Formula; Symmetry; Functional; Result
SrAu2F8; I422, #97; r2SCAN; me* 3.50 m0
ErReB4; Pbam, #55; r2SCAN; "PDOS(EF) of erbium 5d orbitals per eV per atom of Er 0.25; PDOS(EF) of rhenium 5d orbitals per eV per atom of Re 0.88; PDOS(EF) of boron 2p orbitals per eV per atom of B 0.084"